GaAs, Ta_Ga, charge 0, spin 1, about Td symmetry, nucleus: As with 3 Ga at 2.46 Å and 1 Ta at 2.52 Å, 2.52 Å from the atom with the most spin, mean of 4 alike; r2SCAN on HSE06 geometries; ⁷⁵As NQCC: -88.7 MHz; spin density integrated over the atom's Voronoi cell: 0.021 electrons